First-principles data

gas-phase ligand exchange Cu(hfac)(cod) + BH3 → CuH(cod) + BH2OC(CF3)(CHC(CF3)(O)), cod: 1,5-cyclooctadiene, hfac: hexafluoroacetylacetonate / PW6B95-D3(BJ)//ωB97X-D3(BJ) (remark: not checked against measurements) / ΔH of reaction at 298 K 24.4 kJ/mol
InGaZnO4 (P2/m, No. 10), Li–Ga complex (Li_Zn–Ga_Zn), Ga and Zn ordered in rows, charge +1, spin 1/2, about C1 symmetry, nucleus: Ga with 5 O at 1.87 to 2.12 Å, 1.92 Å from the atom with the most spin / PBEsol on HSE06 geometries (remark: the isotropic part lacks core polarization) / ⁶⁹Ga isotropic hyperfine coupling -67.7 MHz / ⁶⁹Ga anisotropic hyperfine parameter b (A∥ = a + 2b) -0.95 MHz
bare TiN(100) surface, C atom (bonded to 3 H and Si; one of 2 alike) of intact adsorbed SiMe2Cl2, adsorption density 0.86 nm⁻² / PBEsol ΔSCF on r2SCAN+rVV10 geometries (remark: its lab check passed, but had no case like this; partly dissociated, with a bond stretched by over 18%; at best metastable, as a reacted form is lower) / C 1s binding energy (referenced to the Fermi level, calibrated to one measured line) 284.95 eV
gaseous Ta(OMe)3, name: trimethoxotantalum / CCSD(T)//ωB97X-D3(BJ) (remark: not checked against measurements) / VIE 5.87 eV / adiabatic ionization potential 5.78 eV
α-cristobalite SiO2(101) surface, reconstructed and NH2-decorated, after 2.5 HCl/nm² have adsorbed, reaction HCl(g) → HCl(surface, split or whole), lateral cell area of 1.63 nm² / RPBE//r2SCAN+rVV10 (remark: not checked against measurements; the surface is metastable, as it has a lower form) / mean energy change of the reaction on going from zero to this coverage -0.64 eV / mean energy of reaction for raising the coverage from 1.2 per nm² to this value -0.75 eV
MgO, Ti–Li complex (Ti_Mg–Li_Mg), charge 0, spin 1/2, about Cs symmetry, nucleus: O with 1 Ti at 1.97 Å, 4 Mg at 2.08 to 2.18 Å and 1 Li at 2.24 Å, 1.97 Å from the atom with the most spin / HSE06 / ¹⁷O HFC principal value Aii (lowest in magnitude) 2.12 MHz / intermediate-magnitude principal value of the ¹⁷O hyperfine tensor 3.25 MHz / oxygen-17 hyperfine interaction tensor eigenvalue farthest from zero 3.57 MHz / A_iso^core(¹⁷O) -2.08 MHz
Pca2_1 ZrO2 with 12.5 cat.% Al clustered on adjacent cation sites and compensating V_O on 3.12% of O sites, 0 GPa, relaxed Zr28Al4O62 supercell, single domain, 1-axis on the long axis, 3-axis on the polarization vector as defined from cubic fluorite / r2SCAN+rVV10 (remark: not checked against measurements) / thin-film piezoelectric coefficient d33,f along c, substrate-clamped -9.71 pm/V
polar Pca2₁ phase of ZrO2 with 6.25 cat.% Ba and 12.5 cat.% Nb, stress-free, Zr26Nb4Ba2O64 SQS supercell, one configuration / HSE06 on r2SCAN+rVV10 geometries (remark: not checked against measurements) / theoretical Eg (counting any defect levels) 4.0 eV
interstitial boron at the (103)/[010] symmetric tilt boundary in MoSi2 (C11b structure), one segregated atom for every 0.99 nm² of boundary / GGA-PBEsol (remark: not checked against measurements) / interstitial segregation energy from bulk MoSi2 at the lowest-energy segregation site (negative if exothermic) -0.56 eV
La2Hf2O7 with an amorphous structure, reaction Hf-O + H2 → Hf-H + H-O of one molecule with one Hf-O bond, at one 2.15 Å bond picked for a low transition state and for a low product, with the attacked Hf bonded to 6 O, and the leaving O to 2 Hf and 2 La at angles of 90°, 123° and 126° to the bond, before the molecule comes / r2SCAN+rVV10 (remark: a learned potential made the glass) / partial charge of the attacked hafnium from Bader analysis 2.58 e / net atomic charge of the leaving O from Bader analysis -1.37 e
initially clean Mo(110) with 4.8 N atoms added per nm², recoil ejection of Mo from the surface, θ = 0° kick along the outward normal to Mo, anchored by 10 Mo-Mo and 2 Mo-N bonds, 0.94 Å below the highest atom, 0.84 nm² cell, 0 K / r2SCAN+rVV10 on r2SCAN geometries (remark: the same calculation in r2SCAN missed its lab check on differences between elements' cohesive energies) / neutral Mo removal energy at frozen geometry 8.97 eV
non-crystalline Ga-Zn oxide of metal composition Ga:Zn = 2:1, H atom (neighbours Zn at 1.65 Å (which has 3 O), Ga at 1.69 Å (4 O); nearest O at 2.44 and 2.52 Å) at interstitial H (charge -1; as H on metal; nearest metals Zn at 1.7 Å, Ga at 1.7 Å, Ga at 2.8 Å, Ga at 3.0 Å and Ga at 3.4 Å) / LAK on r2SCAN geometries (remark: such values missed their lab check, which had only other elements; a learned potential made the glass; usually not the lowest form at this charge) / ²H quadrupole coupling C_Q (eQV_zz/h) 0.063 MHz / asymmetry ηQ of the quadrupole coupling tensor 0.46
Ru2Al3 (I4/mmm, No. 139), V_Al–He complex, energetically most favorable Al site / r2SCAN+rVV10 on rescaled r2SCAN geometries (remark: not checked against measurements) / log10 of the vacancy-to-host-atom ratio at which half of the helium is trapped at 100 °C -36.4 / log10 of the vacancy-to-host-atom ratio at which half of the helium is trapped at 400 °C -20.4 / log10 of the vacancy-to-host-atom ratio at which half of the helium is trapped at 800 °C -13.0
non-crystalline In-Zn oxide of metal composition In:Zn = 1:5, O atom (neighbours Zn at 1.89 Å (which has 4 O), Zn at 1.95 Å (4 O), Zn at 1.97 Å (4 O), Zn at 2.07 Å (4 O); 3.86 Å from the defect) at an O vacancy (charge 0; the missing O was bonded to 2 In and 2 Zn; nearest metals In at 1.5 Å, Zn at 2.0 Å, In at 2.5 Å, Zn at 2.5 Å and Zn at 3.3 Å), broadening width 1 eV, energies corrected to reproduce the experimental peak in ZnO / r2SCAN with a full core hole (remark: not checked against measurements; a learned potential made the glass; includes a lasting rearrangement of the glass) / σ_peak (O K-edge absorption, 1st of 2 peaks) 1.00 Mb / O K-edge absorption cross section at the 2nd of 2 peaks 0.49 Mb
Mn substituting for Si at the coincidence interface of C54 TiSi2(001) with Ta-terminated WC-type TaN(0001), one solute in every 1.38 nm², 7:19 surface cells coincident, 4.2° twist, TaN lattice strained by -1.2% and -1.8%, axes ordered from a (shortest) to c (longest) / r²SCAN (remark: not checked against measurements; an idealized interface, with no sites tried inside the TaN; may depend strongly on the coverage; the host has moments that may be an artifact; the conductor would break within itself first) / E_seg,FS (substitutional site in bulk TiSi2, solute on the TiSi2 fracture surface, negative if favourable) -1.78 eV
wurtzite CdS (P63mc), Re on Cd's site / DD-RSH-CAM / shortest Re–S separation, defect charge +3 2.22 Å / rhenium displacement from the lattice site in the +3 charge state 0.02 Å / shortest Re–S separation, defect charge +2 2.25 Å / rhenium displacement from the lattice site in the +2 charge state 0.02 Å / shortest Re–S separation, defect charge 0 2.48 Å / rhenium displacement from the lattice site in the 0 charge state 0.04 Å
IrSi (Pnma, No. 62), V_Si–Ar complex, Ar with 6 Ir and 2 Si neighbors / r²SCAN (remark: not checked against measurements; the small cell strains the interstitial, raising its energy) / interstitial Ar–vacancy binding energy without zero-point correction (positive = attractive) 3.31 eV / interstitial Ar–vacancy binding energy including zero-point energy (positive = attractive) 3.31 eV
Al7BN8 (Cm), Si on N's site, an ordered alloy, on the 2a site with 1 B + 3 Al neighbours at a mean 1.83 Å / r²SCAN / shortest Si–B separation, defect charge 0 1.93 Å / silicon displacement from the lattice site in the 0 charge state 0.07 Å / shortest Si–B separation, defect charge -1 1.94 Å / silicon displacement from the lattice site in the -1 charge state 0.03 Å
Sc-decorated Σ5(001) twist GB in fcc-Cu, Cu-site substitution, solute areal density 1.56 nm⁻² / r2SCAN + Landauer transport (remark: this method missed its lab check on pure metals' clean boundaries; may not be converged) / change in specific resistance relative to the clean grain boundary 0.154 fΩ m² / resistance-area product 0.312 fΩ m² / mean reflection coefficient for electrons 25.7 % / conductance per area from the Landauer formula 0.8227 ×10¹⁵ S/m²
Al–O bond cleavage in AlCl2(H2O)-OAl(OH)2(H2O) (a cluster model of Al2O3) by HCl in aqueous solution, via initial addition of the incoming ligand to the metal, 1 M etchant as a preformed complex, 3 added explicit waters / ωB97M-V/SMD//B3LYP-D4 (remark: this method missed its lab check; the change with temperature is unreliable; the metal has fewer neighbors than in many solids, so may react far more easily than its film; the metal may hold too few waters; ωB97M-V's barriers on metals are below measured ones; forms with a further bridge, which can be much lower, were left out) / ΔG‡(80 °C, largest rise from reactants or any earlier minimum) 61.0 kJ/mol / common logarithm of the transition-state theory (TST) rate per bond per second with 1 molar pre-associated etchant at 80 °C 3.9
(0001) face of beta-Si3N4 bearing 6.0 NH2 and 6.0 NH species per square nanometre, Hf atom (in a molecule with no bond to the surface; bonded to 4 N) of intact adsorbed Hf(NEt2)4, adsorption density 0.67 nm⁻² / HSE06 ΔSCF on r2SCAN+rVV10 geometries (remark: not checked against measurements; less sure for a transition metal in a compound) / core-level Hf 4f7/2 binding-energy shift (relative to Hf bonded to 4 N in gaseous Hf(NEt2)4) -0.58 eV
HfO2 in the antipolar Pbca phase with La substituting on 6.25% of cation sites and O-site vacancies on 1.56% (compensating) plus 1.56% (uncompensated) of O sites, stress-free, Hf30La2O62 SQS supercell, one configuration / r2SCAN+rVV10 (remark: not checked against measurements) / relative energy (polar Pca2_1 phase = 0) -12.8 meV per formula unit
GeTe (R3m, No. 160), polar rhombohedral structure, [2-1-10] uniaxial tension, remaining stresses fully relaxed / r²SCAN (remark: past the first instability in r2SCAN) / σ_true (tension, ε = 5%) 3.22 GPa / σ_true (tension, ε = 7.5%) 4.63 GPa / σ_true (tension, ε = 10%) 5.84 GPa / σ_true (tension, ε = 12.5%) 6.83 GPa / σ_true (tension, ε = 15%) 7.48 GPa / σ_true (tension, ε = 17.5%) 7.83 GPa
non-crystalline Ga-Zn oxide of metal composition Ga:Zn = 1:2, O atom (bonded to 4 Zn at 1.89 to 2.10 Å), quenched structure 6, no defects / HSE06 on r2SCAN geometries (remark: such values missed their lab check; a learned potential made the glass) / ¹⁷O NMR quadrupolar coupling parameter C_Q 2.92 MHz
clean (111) surface of iridium, band of the antisymmetric C-H stretch of CH2 bonded to two C (2 modes per cell) at the reacting site after the step Ru(EtCp)2 → C14H17Ru* + H* (Ru(EtCp)2 dissociates at a C-H bond of an ethyl's CH3), lateral cell size 1.0 nm² / rev-vdW-DF2 (remark: the product may have lower forms) / mean bond length ⟨r⟩ of the stretching bonds 1.107 Å
amorphous In-Ga-Zn oxide (In:Ga:Zn = 2:3:1), O atom (bonded to 1 In, 1 Ga and 2 Zn; 2.93 Å from the defect) at an O vacancy with one H 2.5 Å away (charge -1; as H on metal; the missing O was bonded to 2 Ga and 1 Zn; the metals nearest to the vacant site are Ga at 1.4 Å, Zn at 1.6 Å, Ga at 2.9 Å, Ga at 3.4 Å and Zn at 3.4 Å) / HSE06 on r2SCAN geometries (remark: such values missed their lab check; a learned potential made the glass; metals trap two of the electrons, and in HSE06 such forms are almost never as stable as charge +1) / ¹⁷O NMR quadrupolar coupling parameter C_Q 2.00 MHz
InP, P–N complex (P_In–N_P), charge +1, spin 1/2, about C3v symmetry, nucleus: In with 1 N at 2.21 Å and 3 P at 2.56 to 2.58 Å, 2.21 Å from the atom with the most spin, mean of 3 alike / PBEsol on HSE06 geometries (remark: this charge is never the stable one) / integrated spin magnetization in the atom's Voronoi volume -0.009 electrons
initially bare diamond(100), with symmetric dimers (2×1), after adsorbing 7.9 HCl per nm², removal of one surface atom as CCl4(g), lateral cell area of 1.01 nm² / rev-vdW-DF2//r2SCAN+rVV10 (remark: not checked against measurements; an upper bound; r2SCAN+rVV10's magnetism here may be an artefact) / E_rem, lowest value among the sites found, any ligands sourced from the surface 9.56 eV
fluorine-on-oxygen substitutional defect in amorphous indium-gallium-zinc oxide (In:Ga:Zn molar ratio of 1:3:2), for EF at the conduction band minimum and ½F2 and ½O2 reservoirs, at the oxygen site formerly bound to gallium at 1.84 and 1.85 Å and zinc at 1.99 Å / DD-PBE0 (remark: a learned potential made the glass; not checked against measurements; one site in one model; it settled at another place or with other bonds) / formation energy of the defect in the +1 charge state 0.19 eV
atomic N on the Ni/Si-terminated NiSi(010) surface, axes b < a < c, 1.7 N atoms/nm², most stable site / rev-vdW-DF2 / maximum atomic displacement d_max in the host 0.20 Å / energy cost of distorting the host lattice 0.17 eV
initially clean Al(110) with 2.2 Cl atoms added per nm², recoil ejection of Cl from the surface, individual trajectory of chlorine recoiling perpendicularly outward from the very top of the slab, initial kinetic energy 5.266 eV, 1 Cl–Al bond to the surface, 0 K, 0.90 nm² cell / r2SCAN molecular dynamics / magnetisation integrated within the Cl's atomic spheres at t = 9.96 fs 0.00 μ_B / magnetisation integrated within the Cl's atomic spheres at t = 21.62 fs 0.00 μ_B / magnetisation integrated within the Cl's atomic spheres at t = 35.15 fs 0.00 μ_B / magnetisation integrated within the Cl's atomic spheres at t = 48.12 fs 0.00 μ_B / magnetisation integrated within the Cl's atomic spheres at t = 65.86 fs 0.00 μ_B / magnetisation integrated within the Cl's atomic spheres at t = 82.27 fs 0.30 μ_B
CCCHC(CF)O on the (101) face of Al/Cu-terminated θ-CuAl2 / rev-vdW-DF2 / r(C–F) within the adsorbate 1.39 Å